Formula & Theory & Result \\
\hline
Pnma NiGe(001) on Pm-3m LuMg(100) & r2SCAN+rVV10 & work of separation 4.00 J m⁻²; shortest distance across the interface 2.67 angstrom; work function of NiGe minus that of LuMg 1.30 eV \\
film of B$_{13}$C$_2$ (0001) on monoclinic MoO$_2$ (010) & r2SCAN+rVV10 & work of separation 4.12 J m⁻²; shortest distance across the interface 1.41 angstrom; work function of B$_{13}$C$_2$ minus that of MoO$_2$ -0.80 eV \\